Computed values

At the RPBE level, the (510) surface of Sc5O2 (C2/c) shows an adsorption energy of H by RPBE of -1.12 eV.

At the RPBE level, the (511) surface of Mn3Pd7 (Cmmm) shows an adsorption energy of H by RPBE of -0.26 eV.

According to RPBE, 1T-VSe₂(0001) surface (slab: large) has an adsorption energy of H by RPBE of 0.45 eV.

At the RPBE level, the (110) facet of palladseite (Pd₁₇Se₁₅) shows an adsorption energy of H by RPBE of -0.30 eV, an adsorption energy of S by RPBE of -0.22 eV and an adsorption energy of H less that of S by RPBE of -0.08 eV.